Computed values

compound & space group & theory & remark & result \\
\hline
CaPbTeO$_{6}$ & No. 149 & r²SCAN+rVV10 & - & shear modulus 48 GPa; Young's modulus 125 GPa \\
Hf$_{5}$Si$_{4}$ & No. 92 & SCAN & - & formation energy -0.79 eV/atom \\
HoBiSe$_{3}$ & No. 62 & r²SCAN+rVV10 & 4f moments left out & net magnetic moment 0.00 μB/atom \\
MgAl$_{2}$B$_{28}$ & No. 1 & hybrid DFT (HSE06) & - & volume 7.8 Å³/atom \\